[HISS] LuCo2Ge2 (space group I4/mmm, #139), (100) facet, 7.7 Å thick layer: N(E) within ~0.2 eV of EF = 0.391 states/eV per atom
[hybrid DFT (HSE06)] CaRu2C2 (space group I4/mmm, #139): N(E) within ~0.2 eV of EF = 0.228 states/eV per atom
[DFT-PBEsol] PdAu2 (space group R-3m, #166), (10-11) facet, 8.6 Å thick layer (remark: doubtful): N(E) within ~0.2 eV of EF = 0.494 states/eV per atom
[DFT (r2SCAN)] La6AgGa (space group I4/mmm), (100) surface, 10.6 Å film: N(E) within ~0.2 eV of EF = 1.070 states/eV per atom
[mBEEF] FeZn2 (space group I4/mmm, #139): N(E) within ~0.2 eV of EF = 0.384 states/eV per atom, average Fermi velocity = 6.304 10⁵ m/s, electron spin polarization in an energy window around EF = -33.05 %, max. atomic spin moment ms = 2.779 μ_B
[HISS] Mg2LaZn2, (100) film, about 9 Å thick (on the ordered crystal's own axes), with Ce for the outermost La: N(E) within ~0.2 eV of EF = 0.561 states/eV per atom, electron spin polarization in an energy window around EF = 6.76 %, max. atomic spin moment ms = 1.081 μ_B
[DFT (r2SCAN)] Y5Sc4In4 (space group I4/m, #87), (101) facet, 13.2 Å thick layer: N(E) within ~0.2 eV of EF = 1.004 states/eV per atom
[DFT (r2SCAN)] RhCoCu2Al6 (space group P3m1): N(E) within ~0.2 eV of EF = 0.299 states/eV per atom
[optB88-vdW] Ni3Sn-type Ni3In, (0001) facet, 10.4 Å thick layer: N(E) within ~0.2 eV of EF = 1.273 states/eV per atom, electron spin polarization in an energy window around EF = -48.42 %, max. atomic spin moment ms = 0.256 μ_B
[DFT (LDA)] VNiGa2 (space group P4/mmm), (110) surface, 7.7 Å film: N(E) within ~0.2 eV of EF = 0.734 states/eV per atom
[rev-vdW-DF2] Ba4AgIn (space group P4/mmm, #123): N(E) within ~0.2 eV of EF = 1.152 states/eV per atom
[DFT (r2SCAN)] Cs2TcBr4I2 (space group I4/mmm, #139), (101) facet, 12.4 Å thick layer: N(E) within ~0.2 eV of EF = 1.542 states/eV per atom